At the HSE level, CdZn3S3Te (P3m1) (-0.75% uniaxial strain along [1-100]) shows a mean lateral strain ε$_{lat}$ of 0.222 %.
According to r²SCAN, Hf$_{2}$NbC$_{3}$ (P-3m1) (under uniaxial strain of -0.8% in the [0001] direction) has a mean lateral strain ε$_{lat}$ of 0.161 %.
According to r²SCAN, CaGeN (P4/nmm) (under uniaxial strain of +3% in the [001] direction) has a mean lateral strain ε$_{lat}$ of -0.551 %.
According to r²SCAN, NaRhS$_{2}$ (P-3m1) (under uniaxial strain of +2% in the [11-20] direction) has a mean lateral strain ε$_{lat}$ of -0.555 %.
According to r²SCAN, Cs$_{3}$Ag$_{2}$Cl$_{2}$Br$_{3}$ (I4/mmm) (under uniaxial strain of -2% in the [110] direction) has a mean lateral strain ε$_{lat}$ of 0.433 %.
At the r²SCAN level, zircon-type yttrium orthovanadate (under uniaxial strain of +1% in the [001] direction) shows a mean lateral strain ε$_{lat}$ of -0.292 %.
At the r²SCAN level, CsY$_{2}$TlSe$_{4}$ (P-6m2) (under uniaxial strain of +0.5% in the [0001] direction) shows a mean lateral strain ε$_{lat}$ of -0.122 %.
According to r²SCAN, Na$_{2}$Bi$_{2}$O$_{2}$SSe (P4mm) (under uniaxial strain of -1.5% in the [001] direction) has a mean lateral strain ε$_{lat}$ of 0.344 %.
At the rVV10 level, HfZrTiS6 (P3m1) (-0.75% uniaxial strain along [11-20]) shows a mean lateral strain ε$_{lat}$ of 0.141 %.
According to r²SCAN, ordered Sc$_{0.5}$Al$_{0.5}$N (P3m1) (under uniaxial strain of -1.5% in the [11-20] direction) has a mean lateral strain ε$_{lat}$ of 0.507 %.
According to r²SCAN, InAu$_{2}$Sb (R-3m) (under uniaxial strain of +2.4% in the [1-100] direction) has a mean lateral strain ε$_{lat}$ of -0.938 %.
At the r2SCAN+D3(BJ) level, TaWS$_{3}$Te (P3m1) (under uniaxial strain of +1% in the [1-100] direction) shows a mean lateral strain ε$_{lat}$ of -0.186 %.
According to r2SCAN+rVV10, TiWS2Te2 (P-6m2) (-1% uniaxial strain along [11-20]) has a mean lateral strain ε$_{lat}$ of 0.235 %.
At the r²SCAN level, YScAlN$_{3}$ (P3m1) (under uniaxial strain of -0.8% in the [1-100] direction) shows a mean lateral strain ε$_{lat}$ of 0.217 %.
According to r²SCAN, B$_{3}$N$_{2}$As (I-4m2) (under uniaxial strain of +0.75% in the [110] direction) has a mean lateral strain ε$_{lat}$ of -0.133 %.
At the HSE level, MnBeZn$_{2}$O$_{4}$ (I-42m) (under uniaxial strain of -1.6% in the [110] direction) shows a mean lateral strain ε$_{lat}$ of 0.593 %.